DFT results

r2SCAN meta-GGA predicts that Zn₂SnO₄ (P₄₁₂₂) with 12.5% of the Sn sites occupied by Ge (1.5×10²¹ cm⁻³) (periodic array of neutral dopants, at the undoped r2SCAN lattice, site symmetry 2) (remark: not checked against measurements) has a mean radius R1 of the first coordination shell of Ge of 1.938 Å, a shortest nearest-neighbour bond length at the germanium atom of 1.884 Å, a longest Ge nearest-neighbor bond length of 1.988 Å, a Ge off-center displacement of 0.02 Å and a mean NN distance dNN of the replaced atom (undoped host) of 2.076 Å.